crystal, symmetry, system, theory, remark, energy of formation [eV]
MnFePdNi, Cm, "neutral Pd vacancy, 32-atom cell, from the pure elements", PBEsol, -, 1.2
Ba₃Cr₂S₆, R-3c, "neutral barium self-interstitial, 44-atom supercell, referenced to the pure elements", PET-OMat-S (machine-learned potential), not the ground state, 0.6